Calculations on Pd2Pt8Zn (space group C2/m) with r2SCAN yield a stiffness matrix element C46 of -4.7 GPa.
Calculations on ZrTa2Al4 (space group I4/mmm, tetragonal) with r2SCAN yield a stiffness matrix element C11 of 253 GPa, a stiffness matrix element C12 of 104 GPa, a stiffness matrix element C13 of 76.5 GPa, a stiffness matrix element C33 of 286 GPa, a stiffness matrix element C44 of 96.8 GPa and a stiffness matrix element C66 of 139 GPa.